Computed values

At the PBEsol level, Au1 Ca1 Ga1 La1 (F4̄3m) shows an elastic constant C44 of 33.05 GPa, a Poisson's ratio (Hill) of 0.323, an isotropic aggregate V_P of 3.522 km s⁻¹, a transverse elastic wave velocity in the polycrystal of 1.803 km s⁻¹ and a Debye temperature from elastic constants of 206.5 K.
At the PET-MAD-S 1.6 (machine-learned potential) level, BeHgGe2As4 (I-42m) shows an elastic constant C44 of 48.95 GPa, a Poisson's ratio (Hill) of 0.262, an isotropic aggregate V_P of 4.386 km s⁻¹, a transverse elastic wave velocity in the polycrystal of 2.491 km s⁻¹ and a Debye temperature from elastic constants of 292.1 K.
At the HSE06 level, Lu2CrAlO6 (P4/mmm) (remark: not the ground state) shows an elastic constant C44 of 104.7 GPa, a max. atomic spin moment m_s of 2.440 Bohr magnetons, a Poisson's ratio (Hill) of 0.256, an isotropic aggregate V_P of 6.790 km s⁻¹, a transverse elastic wave velocity in the polycrystal of 3.887 km s⁻¹ and a Debye temperature from elastic constants of 591.8 K.
Experimentally, unstrained GaAs (F-43m) has a Poisson's ratio of 0.23, a transverse speed of sound of 3.35 km/s (300 K) and a Debye temperature of 344 K (0 K). Experimentally, unstrained GaAs (cubic, F-43m) has a longitudinal speed of sound of 5.2 km/s. According to GFN1-xTB (tight binding), gallium(III) arsenide (P6₃/mmc) (on the lattice of AlAs) (remark: doubtful: it relaxed to a cell whose proportions differ from the given one's by over 8%) has an elastic constant C44 of 44.18 GPa, a Poisson's ratio (Hill) of 0.389, an isotropic aggregate V_P of 4.931 km s⁻¹, a transverse elastic wave velocity in the polycrystal of 2.105 km s⁻¹ and a Debye temperature from elastic constants of 277.0 K.
According to GFN1-xTB (tight binding), As2 Ga5 P2 Sb1 (R3m) has an elastic constant C44 of 25.05 GPa, a Poisson's ratio (Hill) of 0.307, a Vickers hardness predicted by an empirical model of 4.051 GPa, an isotropic aggregate V_P of 4.546 km s⁻¹, a transverse elastic wave velocity in the polycrystal of 2.399 km s⁻¹ and a Debye temperature from elastic constants of 275.7 K.
At the PBEsol level, Fe3CuO (Pm-3m) shows an elastic constant C44 of 63.05 GPa, a max. atomic spin moment m_s of 2.265 Bohr magnetons, a Poisson's ratio (Hill) of 0.318, an isotropic aggregate V_P of 6.355 km s⁻¹, a transverse elastic wave velocity in the polycrystal of 3.284 km s⁻¹ and a Debye temperature from elastic constants of 497.9 K.
According to PET-OMat-S (machine-learned potential), TiNb3Co7Ni (R3m) has an elastic constant C44 of 100.6 GPa, a Poisson's ratio (Hill) of 0.265, an isotropic aggregate V_P of 6.204 km s⁻¹, a transverse elastic wave velocity in the polycrystal of 3.508 km s⁻¹ and a Debye temperature from elastic constants of 499.3 K.
According to PET-OMat-S (machine-learned potential), Al5N2P2As (I-4m2) has an elastic constant C44 of 67.65 GPa, a Poisson's ratio (Hill) of 0.279, a Vickers hardness predicted by an empirical model of 8.102 GPa, an isotropic aggregate V_P of 7.613 km s⁻¹, a transverse elastic wave velocity in the polycrystal of 4.213 km s⁻¹ and a Debye temperature from elastic constants of 549.3 K.
At the PET-OMat-S (machine-learned potential) level, Au2 Pd1 Sn4 (R3̄m) shows an elastic constant C44 of 11.81 GPa, a Poisson's ratio (Hill) of 0.434, an isotropic aggregate V_P of 3.012 km s⁻¹, a transverse elastic wave velocity in the polycrystal of 1.031 km s⁻¹ and a Debye temperature from elastic constants of 121.4 K.
According to MACE-MPA-0 (machine-learned potential), N6 Ti1 W5 (P3m1) has an elastic constant C44 of 48.69 GPa, a Poisson's ratio (Hill) of 0.363, an isotropic aggregate V_P of 4.605 km s⁻¹, a transverse elastic wave velocity in the polycrystal of 2.138 km s⁻¹ and a Debye temperature from elastic constants of 314.5 K.
According to PBEsol, C1 Fe1 Ga1 V1 (P3̄m1) has an elastic constant C44 of 122.1 GPa, a Poisson's ratio (Hill) of 0.274, an isotropic aggregate V_P of 6.881 km s⁻¹, a transverse elastic wave velocity in the polycrystal of 3.842 km s⁻¹ and a Debye temperature from elastic constants of 572.8 K.
At the MACE-MPA-0 (machine-learned potential) level, GdAgOTe (P4/nmm) shows an elastic constant C44 of 22.91 GPa, a Poisson's ratio (Hill) of 0.300, an isotropic aggregate V_P of 3.500 km s⁻¹, a transverse elastic wave velocity in the polycrystal of 1.870 km s⁻¹ and a Debye temperature from elastic constants of 224.9 K.
At the SevenNet-0 (machine-learned potential) level, Ca1 In2 O6 Sn1 (R3̄) shows an elastic constant C44 of 32.36 GPa, a Poisson's ratio (Hill) of 0.281, an isotropic aggregate V_P of 5.358 km s⁻¹, a transverse elastic wave velocity in the polycrystal of 2.958 km s⁻¹ and a Debye temperature from elastic constants of 399.1 K.
According to PBEsol, Pb3 Pd1 Sr1 (I4mm) has an elastic constant C44 of 3.26 GPa and a Poisson's ratio (Hill) of 0.451.
At the PET-OMat-S (machine-learned potential) level, Nb1 V5 W4 (P4/mmm) (on the lattice of NbW4Mo5) shows an elastic constant C44 of 20.82 GPa, a Poisson's ratio (Hill) of 0.411, an isotropic aggregate V_P of 4.378 km s⁻¹, a transverse elastic wave velocity in the polycrystal of 1.700 km s⁻¹ and a Debye temperature from elastic constants of 226.9 K.
According to PET-OMat-S (machine-learned potential), V4ZnC2As (P-6m2) has an elastic constant C44 of 116.6 GPa, a Poisson's ratio (Hill) of 0.241, an isotropic aggregate V_P of 6.756 km s⁻¹, a transverse elastic wave velocity in the polycrystal of 3.948 km s⁻¹ and a Debye temperature from elastic constants of 568.4 K.
According to PET-OMat-S (machine-learned potential), Hf2 Si2 V1 (P4/mbm) has an elastic constant C44 of 131.1 GPa, a Poisson's ratio (Hill) of 0.213, an isotropic aggregate V_P of 5.557 km s⁻¹, a transverse elastic wave velocity in the polycrystal of 3.355 km s⁻¹ and a Debye temperature from elastic constants of 432.7 K.
At the rev-vdW-DF2 level, Cu1 Mg1 O2 (I4mm) shows an elastic constant C44 of -6.80 GPa.
According to PET-MAD-S 1.6 (machine-learned potential), Cd5 Se1 Te4 (I4̄) has an elastic constant C44 of 18.77 GPa, a Poisson's ratio (Hill) of 0.351, an isotropic aggregate V_P of 3.166 km s⁻¹, a transverse elastic wave velocity in the polycrystal of 1.516 km s⁻¹ and a Debye temperature from elastic constants of 156.8 K.
According to PET-OMat-S (machine-learned potential), Cr4 Hf1 Ta3 (P4/mmm) has an elastic constant C44 of 45.52 GPa, a Poisson's ratio (Hill) of 0.359, an isotropic aggregate V_P of 4.489 km s⁻¹, a transverse elastic wave velocity in the polycrystal of 2.103 km s⁻¹ and a Debye temperature from elastic constants of 283.7 K.
At the MACE-MPA-0 (machine-learned potential) level, Ti6Fe7 (R-3m) shows an elastic constant C44 of 40.03 GPa, a Poisson's ratio (Hill) of 0.344, an isotropic aggregate V_P of 5.613 km s⁻¹, a transverse elastic wave velocity in the polycrystal of 2.737 km s⁻¹ and a Debye temperature from elastic constants of 384.3 K.
At the SevenNet-l3i5+D3(BJ) (machine-learned potential) level, In4GaP5 (I-4) shows an elastic constant C44 of 41.36 GPa, a Poisson's ratio (Hill) of 0.260, a Vickers hardness predicted by an empirical model of 5.312 GPa, an isotropic aggregate V_P of 4.825 km s⁻¹, a transverse elastic wave velocity in the polycrystal of 2.748 km s⁻¹ and a Debye temperature from elastic constants of 313.6 K.
According to SevenNet-l3i5 (machine-learned potential), Au2 In1 Ti1 (P4/mmm) (remark: doubtful: it relaxed to a cell whose proportions differ from the given one's by over 8%) has an elastic constant C44 of 18.75 GPa, a Poisson's ratio (Hill) of 0.438, an isotropic aggregate V_P of 3.286 km s⁻¹, a transverse elastic wave velocity in the polycrystal of 1.091 km s⁻¹ and a Debye temperature from elastic constants of 139.1 K.
At the MEAM (force field) level, Mn2Fe2Co3 (R3m) shows an elastic constant C44 of 50.71 GPa, a Poisson's ratio (Hill) of 0.348, an isotropic aggregate V_P of 5.713 km s⁻¹, a transverse elastic wave velocity in the polycrystal of 2.758 km s⁻¹ and a Debye temperature from elastic constants of 406.9 K.
According to PET-OMat-S (machine-learned potential), Fe5Sn4Si (P4/mmm) has an elastic constant C44 of 27.46 GPa, a Poisson's ratio (Hill) of 0.351, an isotropic aggregate V_P of 4.244 km s⁻¹, a transverse elastic wave velocity in the polycrystal of 2.036 km s⁻¹ and a Debye temperature from elastic constants of 279.1 K.
At the MACE-MPA-0 (machine-learned potential) level, Li2 Mg1 S4 Sn1 (I4̄2m) shows an elastic constant C44 of 24.71 GPa, a Poisson's ratio (Hill) of 0.285, an isotropic aggregate V_P of 4.836 km s⁻¹, a transverse elastic wave velocity in the polycrystal of 2.653 km s⁻¹ and a Debye temperature from elastic constants of 311.9 K.
According to PET-OMat-S (machine-learned potential), Ga2 Lu3 Ni1 Zn3 (P6̄2m) has an elastic constant C44 of 64.00 GPa, a Poisson's ratio (Hill) of 0.262, an isotropic aggregate V_P of 3.908 km s⁻¹, a transverse elastic wave velocity in the polycrystal of 2.219 km s⁻¹ and a Debye temperature from elastic constants of 278.3 K.
At the MACE-MPA-0 (machine-learned potential) level, Al1 N4 P1 Zn2 (I4̄) shows an elastic constant C44 of 134.9 GPa, a Poisson's ratio (Hill) of 0.273, an isotropic aggregate V_P of 7.541 km s⁻¹, a transverse elastic wave velocity in the polycrystal of 4.212 km s⁻¹ and a Debye temperature from elastic constants of 634.0 K.
According to r2SCAN, Cl5 K2 Ni1 (I4mm) (on the lattice of Rb2NiCl5) has an elastic constant C44 of 2.21 GPa, a max. atomic spin moment m_s of 0.857 Bohr magnetons, a Poisson's ratio (Hill) of 0.320, an isotropic aggregate V_P of 2.587 km s⁻¹, a transverse elastic wave velocity in the polycrystal of 1.331 km s⁻¹ and a Debye temperature from elastic constants of 143.5 K.
According to r2SCAN, Ba1 Cr1 Se3 (Pm3̄m) (remark: not the ground state) has an elastic constant C44 of 15.79 GPa, a max. atomic spin moment m_s of 3.005 Bohr magnetons, a Poisson's ratio (Hill) of 0.345, an isotropic aggregate V_P of 3.904 km s⁻¹, a transverse elastic wave velocity in the polycrystal of 1.900 km s⁻¹ and a Debye temperature from elastic constants of 216.7 K.
According to PBEsol, RhGe2 (Fm-3m) has an elastic constant C44 of 21.66 GPa, a Poisson's ratio (Hill) of 0.434, an isotropic aggregate V_P of 4.536 km s⁻¹, a transverse elastic wave velocity in the polycrystal of 1.549 km s⁻¹ and a Debye temperature from elastic constants of 204.8 K.
At the MACE-MPA-0 (machine-learned potential) level, Ge1 S1 U1 (I4/mmm) shows an elastic constant C44 of 64.09 GPa, a Poisson's ratio (Hill) of 0.204, an isotropic aggregate V_P of 4.269 km s⁻¹, a transverse elastic wave velocity in the polycrystal of 2.604 km s⁻¹ and a Debye temperature from elastic constants of 316.6 K.